First-principles data

At the MACE-MPA-0 (machine-learned potential) level, HfSiGeO6 [P2] shows a wavenumber of the lowest-lying optical phonon at the Brillouin zone centre (negative if imaginary) of -73.76 1/cm.